First-principles data

[HSE06] monoclinic titanium platinum nickel germanide Ti2PtNiGe2 (Pm), neutral missing Ge atom (site 4 of 8), 48-atom supercell, referenced to the pure elements (remark: doubtful: it includes the strain energy of another functional's geometry): formation energy = 4.41 eV
[PBEsol] rhombohedral Sr4CaAl9 intermetallic (R-3m), neutral Ca antisite on the Sr site (14-fold site), supercell of 28 atoms: density of states within about 0.4 eV of the Fermi level = 0.462 states/eV per atom
[vdW-DF-cx] HfTiSe4 (Imma), (110) surface, 12.9 Å film (remark: doubtful: it includes the strain energy of another functional's geometry): surface energy = 0.63 J/m²
[r²SCAN+rVV10] tetragonal Ti3FeIr2 intermetallic (P4/mmm), (101)-oriented surface, t_film = 11.2 Å: surface energy = 3.06 J/m²